Computed values

With optB88-vdW//r2SCAN+rVV10, we obtain for the reaction [C4H9S]* + Mo(PhEt)2 → [C4H9S]Mo(PhEt)* + PhEt (Mo(PhEt)2 = bis(ethylbenzene)molybdenum) at a full inhibitor layer of butanethiol (bound by BuSH → C4H9S* + ½ H2; 6.1 per nm²), less one molecule per cell, on bare tungsten(110) (1.48 nm² surface unit cell) (remark: not checked against measurements; a structure isn't fully relaxed; from a constrained structure, not a true saddle; the reference layer relaxed to a lower form) an apparent barrier (transition state vs. separated reactants) of 4.95 eV.
Calculations on the reaction Ru(tmm)(CO)3 → Ru(tmm)(CO)2* + CO* (Ru(tmm)(CO)3 = tricarbonyl(trimethylenemethane)ruthenium) at a full inhibitor layer of 1-hexene (bound by BuCHCH2 → C6H11* + ½ H2; 4.4 per nm²), less one molecule per cell, on bare ruthenium(0001) (lateral cell area 1.57 nm², under 10 Pa of gas) with transition-state theory on r2SCAN+rVV10 (remark: not checked against measurements; from a constrained structure, not a true saddle; other bonds change too; the inhibitors move aside, over an unknown barrier; the top may be a constrained point on the way into the layer; the top may be too high; with estimated vibrations) yield a log10(A / s⁻¹) for the reaction from the adsorbed state at 250 °C of 12.8 and a common logarithm of the forward reaction rate coefficient (per second, from the adsorbed state) at 250 °C of -0.8.
Calculations on the reaction Hf(NMe2)4 → HfC8H24N4(H)* (in which the surface's O-H bond parts, with what it took from the surface in brackets; Hf(NMe2)4 = tetrakis(dimethylamido)hafnium) at a full inhibitor layer of (3-aminopropyl)triethoxysilane (bound by APTES + H* → SiC7H18NO2* + C2H6O; 1.7 per nm²), less one molecule per cell, on amorphous HfO2 surface with an OH density of 6.7 nm⁻² (1.19 nm² surface unit cell) with rev-vdW-DF2//r2SCAN+rVV10 (remark: not checked against measurements; one patch of a glass that a learned potential made; the reference layer relaxed to a lower form) yield an energy of the adsorbed products relative to the separated reactants of -2.01 eV.
With transition-state theory on ωB97M-V//r2SCAN+rVV10, we obtain for tetrakis(ethylmethylamido)hafnium adsorbed on amorphous SiO2 with 4.1 Si-CH3 per nm² (1.45 nm² cell) (remark: not checked against measurements; one patch of a glass that a learned potential made; the slab may have a lower form) an Arrhenius E_a for molecular desorption at 250 °C of 0.86 eV, a lg(k_des/s⁻¹), molecular desorption, T = 150 °C of 8.8, a lg(k_des/s⁻¹), molecular desorption, T = 250 °C of 10.8, a lg(k_des/s⁻¹), molecular desorption, T = 350 °C of 12.2 and a lg(k_des/s⁻¹), molecular desorption, T = 450 °C of 13.1.
Calculations on the reaction TiI4 → TiI3* + I* at a full inhibitor layer of aniline (bound by aniline → C6H6N* + ½ H2; 4.5 per nm²), less one molecule per cell, on bare (100) face of TiN (1.78 nm² surface unit cell) with r2SCAN+rVV10 (remark: not checked against measurements; the top may be a constrained point on the way into the layer) yield an apparent barrier (transition state vs. separated reactants) of -0.10 eV and a transition-state destabilization by the inhibitor (positive if raised), inhibited minus uninhibited surface at their respective best sites of 3.64 eV.
Calculations on the reaction MoOF3* + H2 → MoHOF2* + HF on hydroxylated monoclinic ZrO2(-111), with 4.5 bridging OH per nm², carrying the product of O-H* + MoOF4 → O-MoOF3* + HF (lateral cell area 1.33 nm², under 10 Pa of gas) with transition-state theory on r2SCAN+rVV10 (remark: not checked against measurements; the saddle may be that of another motion) yield a log10(k_−1/s⁻¹) for the reverse step at 250 °C of 11.1 and a log10 of the reaction probability per surface collision at 250 °C of -15.5.
With rev-vdW-DF2//r2SCAN+rVV10, we obtain for the reaction [C4H9S]* + Mo(CO)6 → [C4H9S]Mo(CO)5* + CO at a full inhibitor layer of butanethiol (bound by BuSH → C4H9S* + ½ H2; 5.9 per nm²) on bare molybdenum(110) (1.54 nm² surface unit cell) (remark: not checked against measurements; a structure isn't fully relaxed; from a constrained structure, not a true saddle) an apparent barrier (transition state vs. separated reactants) of 4.95 eV and a surface reaction barrier starting from the adsorbed state of 5.26 eV.
Calculations on the reaction HfCl4 → HfCl3* + Cl* at a full inhibitor layer of phenol (bound by phenol → C6H5O* + ½ H2; 4.7 per nm²), less one molecule per cell, on bare copper(111) (lateral cell area 1.48 nm², under 10 Pa of gas) with transition-state theory on r2SCAN+rVV10 (remark: not checked against measurements; from a constrained structure, not a true saddle; the inhibitors move aside, over an unknown barrier; the product can fall back, so it assumes a further step that takes 1 s; with estimated vibrations) yield a log10 of the site-normalised net rate (s⁻¹) at 150 °C, parallel reactions not considered of -7.4, a log10 of the site-normalised net rate (s⁻¹) at 250 °C, parallel reactions not considered of -8.3 and a log10 of the site-normalised net rate (s⁻¹) at 350 °C, parallel reactions not considered of -8.9.
Calculations on tetrakis(dimethylamido)hafnium adsorbed on a full inhibitor layer of bis(dimethylamino)dimethylsilane (bound by SiMe2(NMe2)2 + H* → SiC4H12N* + C2H7N; 3.1 per nm²) on amorphous Ta2O5 with 4.7 OH per nm² (1.27 nm² cell) with r2SCAN+rVV10 (remark: one patch of a glass that a learned potential made; the slab has a lower form) yield a d(Hf_mol···H_inh), shortest of 3.40 Å, a vertical position of the precursor's Hf atom relative to the topmost non-hydrogen atom of the unperturbed layer, positive above of 1.9 Å and a q_Bader of the adsorbed molecule of 0.01 e.
With transition-state theory on r2SCAN+rVV10, we obtain for the reaction Si-H* + Hf(NEtMe)4 → Si-Hf(NEtMe)3* + HNEtMe (Hf(NEtMe)4 = tetrakis(ethylmethylamido)hafnium) on Si(100)-(2×1):NH2,H (one pair per dimer, NH2 confined to one side of the dimer row) (lateral cell area 1.18 nm², under 10 Pa of gas) (remark: this method missed its lab check on sticking probabilities; a lower path may exist; crowded by its periodic images; with estimated vibrations) a log10(A / s⁻¹) for the reaction from the adsorbed state at 250 °C of 12.2 and a common logarithm of the forward reaction rate coefficient (per second, from the adsorbed state) at 250 °C of 2.3.
With rev-vdW-DF2//r2SCAN+rVV10, we obtain for MoO2Cl2 adsorbed on bare NiSi(010), in the setting Pnma, whose b is the shortest axis (1.13 nm² cell) (remark: not checked against measurements; a structure isn't fully relaxed; includes a rearrangement of the surface; the adsorbed molecule has a nearly broken bond; the slab has a lower form) a molecular ΔE_ads (negative for binding) of -3.11 eV.
With transition-state theory on r2SCAN+rVV10, we obtain for bis(ethylcyclopentadienyl)ruthenium adsorbed on a full inhibitor layer of aniline (bound by aniline + OH* → C6H6N* + H2O; 4.3 per nm²) on amorphous InGaZnO4 with 6.9 OH per nm² (1.16 nm² cell) (remark: not checked against measurements; one patch of a glass that a learned potential made; the slab has a lower form; with estimated vibrations) an Arrhenius E_a for molecular desorption at 250 °C of 0.65 eV, a log10(ν_des / s⁻¹) for desorption of the intact molecule at 250 °C of 18.2, a lg(k_des/s⁻¹), molecular desorption, T = 150 °C of 10.4, a lg(k_des/s⁻¹), molecular desorption, T = 250 °C of 12.0 and a lg(k_des/s⁻¹), molecular desorption, T = 350 °C of 12.9.
With ωB97M-V//r2SCAN+rVV10, we obtain for the reaction Ru(dmpd)* + H2 → RuH(dmpd)* + H* (with that H on an atom that held the fragment) on β-Si3N4(0001) with 6.0 OH and 6.0 NH per nm², carrying the product of O-H* + Ru(dmpd)2 → O-Ru(dmpd)* + Hdmpd (1.50 nm² surface unit cell) (remark: not checked against measurements; the precursor's own reaction is doubtful; the slab has a lower form) a surface reaction barrier starting from the adsorbed state of 0.84 eV, an apparent barrier (transition state vs. separated reactants) of 0.58 eV and an energy of the adsorbed products relative to the separated reactants of 0.02 eV.
Calculations on the reaction O-H* + InMe3 → O-InMe2* + CH4 (InMe3 = trimethylindium) at a full inhibitor layer of aniline (bound by aniline + OH* → C6H6N* + H2O; 4.5 per nm²) on amorphous Al2O3 surface with an OH density of 7.2 nm⁻² (1.11 nm² surface unit cell) with r2SCAN+rVV10 (remark: one patch of a glass that a learned potential made; the slab has a lower form) yield an interatomic distance between the reacting hydrogen and carbon atoms at the transition state of 1.46 Å, an interatomic distance between the reacting indium and oxygen atoms at the transition state of 3.47 Å, an interatomic distance between the reacting oxygen and hydrogen atoms at the transition state of 1.19 Å and an interatomic distance between the reacting indium and carbon atoms at the transition state of 2.31 Å.